Calculated properties

The etch step (*O)Si(CH3)3 + HF(g) → *OH + SiF(CH3)3(g) (HF breaking the last Si-O back bond) on trimethylsilylated α-cristobalite SiO2(101) with 2.4 OSiMe3 and 2.4 OH per nm² (1.63 nm² surface cell) was studied in ωB97M-V//r²SCAN+rVV10 (remark: not checked against measurements), where its adsorption energy of the reactant in the initial state, negative when bound equals -0.53 eV, its overall reaction energy, separated reactants to separated products equals -0.23 eV, its ΔE (separated reactants → separated products, best site) equals -0.32 eV, its reaction energy before product desorption, relative to the separated reactants equals -0.83 eV and its desorption energy of the volatile product equals 0.60 eV.
The reaction H2S(g) → SH* + H* (dissociative adsorption) at two atoms of one trimer (bare As and bare As) on clean InAs(111)B-(2×2) surface (1.92 nm² surface cell) was studied in HSE06-D3(BJ)//r²SCAN+rVV10 (remark: not checked against measurements), where its ΔE_ads before reaction (negative if bound) equals -0.33 eV.
Within HSE06-D3(BJ)//r²SCAN+rVV10, the reaction SiHCl3(g) → SiHCl2* + Cl* (dissociative adsorption; the two halves go to the two atoms of one dimer) at whichever two nearby dimer atoms give the lowest path (bare Si and bare Si) on 2×1 reconstruction of the clean Si(001) surface (2.36 nm² surface cell) (remark: not checked against measurements) is found to have a ΔE_ads before reaction (negative if bound) of -0.54 eV and a reaction energy from separated reactants to product of -2.65 eV.
Within rev-vdW-DF2//r²SCAN+rVV10, the etch step *Ga + *AsH2 + HCl(g) → *Ga-Cl + AsH3(g) (HCl turning AsH2 into AsH3; once the site has reacted with 1 HCl) on GaAs(110), with one OH on each top Ga and one H on each top As (1.35 nm² surface cell) (remark: not checked against measurements; other bonds change too; the surface is metastable, as it has a lower form) is found to have an adsorption energy of the reactant in the initial state, negative when bound of -0.65 eV and a ΔE (separated reactants → separated products, best site) of -0.36 eV.
The etch step (*Ge)2GeCl2 + Cl2(g) → (*Ge)GeCl3 + *GeCl (Cl2 breaking the Ge-Ge back bond; once the site has reacted with 1 Cl2) on 2×1-reconstructed Si0.5Ge0.5(100) surface, one Cl per dimer atom (at a site where one Ge atom starts bonded to Cl at 2.14, Cl at 2.25, Ge at 2.43, Ge at 2.53 Å, 1.22 nm² cell) was studied in RPBE//r²SCAN+rVV10 (remark: not checked against measurements; includes the strain of a crowded layer; one random arrangement of the alloy), where its adsorption energy of the reactant in the initial state, negative when bound equals 0.12 eV and its reaction energy relative to the separated reactants equals -1.27 eV.
The etch step (*Ge)2(*GeCl)GeCl + HF(g) → (*Ge)2(*GeCl)GeF + HCl(g) (HF replacing Cl) on (2×1)-reconstructed Ge(100) surface with each dimer atom capped by a single Cl (1.28 nm² surface cell) was studied in r²SCAN+rVV10 (remark: not checked against measurements), where its energy of adsorption before reaction (negative = favourable) equals -0.36 eV, its overall reaction energy (isolated reactants to isolated products) equals 0.36 eV, its energy of the adsorbed products relative to the separated reactants equals 0.17 eV and its desorption energy E_des of the volatile product equals 0.19 eV.
The reaction O-H* + Hf(NMe2)4 → O-Hf(NMe2)3* + HNMe2 (first ligand exchange) on OH-covered a-InGaZnO4 with 6.9 OH nm⁻² (1.16 nm² surface cell) was studied in HSE06-D3(BJ)//r²SCAN+rVV10 (remark: not checked against measurements; a more strongly bound state lies off this path; one patch of a glass that a learned potential made), where its ΔE_ads before reaction (negative if bound) equals -1.88 eV.
Within RPBE//r²SCAN+rVV10, the reaction N-H* + AlMe3 → N-AlMe2* + CH4 (first ligand exchange) on AlN(10-10) surface terminated by one NH2 per top-layer Al and one H per top-layer N (0.93 nm² surface cell) (remark: not checked against measurements) is found to have a ΔE_ads before reaction (negative if bound) of -0.18 eV and a ΔE_rxn from the separated reactants to the separated products, at the most favourable site found of -1.39 eV.
Within r²SCAN+rVV10, the reaction SiCl4(g) → SiCl3* + Cl* (dissociative adsorption; SiCl3 goes to the C atom and Cl to the Si atom) at an atom of a step's edge and the lower terrace's nearest (bare Si and bare C) on otherwise H-terminated 4H-SiC(000-1) with bilayer steps (2.62 nm² surface cell) (remark: not checked against measurements) is found to have a ΔE_ads before reaction (negative if bound) of -0.40 eV and a reaction energy from separated reactants to product of -1.14 eV.
Within HSE06-D3(BJ)//r²SCAN+rVV10, the reaction N-Hf(NMe2)3* + N2H4 → N-Hf(NMe2)2(NHNH2)* + HNMe2 (co-reactant's ligand exchange; following N-H* + Hf(NMe2)4 → N-Hf(NMe2)3* + HNMe2; the grafted Hf is bonded to one NH and one NH2 of the surface) on β-Si3N4(0001) with 6.0 NH2 and 6.0 NH per nm² (1.50 nm² cell) (remark: not checked against measurements) is found to have a ΔE_ads before reaction (negative if bound) of -0.89 eV, a reaction energy ΔE, separated reactants → separated products of -0.16 eV, a ΔE_rxn from the separated reactants to the separated products, at the most favourable site found of -0.35 eV, a reaction energy ΔE, separated reactants → adsorbed products (before desorption) of -0.60 eV and a desorption energy of the gas-phase product of 0.43 eV.
Within ωB97M-V//r²SCAN+rVV10, the etch step Br2(g) → Br (on 1 Hf and 1 O) + Br (on 2 Hf) (Br2 breaking its Br-Br bond) on HfO2(-111) (monoclinic phase, bare surface) (1.31 nm² surface cell) (remark: not checked against measurements) is found to have an adsorption energy of the reactant in the initial state, negative when bound of -0.67 eV and a reaction energy relative to the separated reactants of -1.12 eV.
Within HSE06-D3(BJ)//r²SCAN+rVV10, the reaction SiH4(g) → SiH3* + H* (dissociative adsorption) at the two atoms of one dimer (bare Si and bare Si) on clean (2×1)-reconstructed Si0.75Ge0.25(001) under −1.0% epitaxial strain, matched to Si (2.36 nm² surface cell) (remark: not checked against measurements; one random arrangement of the alloy) is found to have a ΔE_ads before reaction (negative if bound) of -0.55 eV and a reaction energy from separated reactants to product of -2.26 eV.